crystal  space group  theory  GH [GPa]  Young's modulus (Voigt–Reuss–Hill average) [GPa]  elastic tensor component C11 [GPa]  elastic tensor component C12 [GPa]  elastic tensor component C13 [GPa]  elastic tensor component C33 [GPa]
Sn₃SrBa₂O₉  P-3m1  MACE-MPA-0 (machine-learned potential)  83.12  206.8  245.9  78.57  80.32  241.0